rhombohedral lithium niobate (R3c), Br replacing O ($\mathrm{Br_{O}}$)
functional: HSE06
distance from the Br atom to its nearest neighbour, O (charge +7): 1.64 Å
displacement of the Br atom from the lattice site (charge +7): 2.09 Å
distance from the Br atom to its nearest neighbour, O (charge +5): 1.70 Å
displacement of the Br atom from the lattice site (charge +5): 1.56 Å
distance from the Br atom to its nearest neighbour, Li (charge +1): 2.28 Å
displacement of the Br atom from the lattice site (charge +1): 0.38 Å

YAG (YAG) (Ia$\bar{3}$d), Br replacing O ($\mathrm{Br_{O}}$)
functional: r2SCAN
distance from the Br atom to its nearest neighbour, O (charge +5): 1.77 Å
displacement of the Br atom from the lattice site (charge +5): 1.07 Å
distance from the Br atom to its nearest neighbour, O (charge +4): 1.80 Å
displacement of the Br atom from the lattice site (charge +4): 0.88 Å
distance from the Br atom to its nearest neighbour, Al (charge +2): 2.47 Å
displacement of the Br atom from the lattice site (charge +2): 0.57 Å